Q: What does r2SCAN, from the Fermi surface give for Sn3Sb4 (space group R-3m)?
A: The average plasma frequency ω_p is 4.48 eV.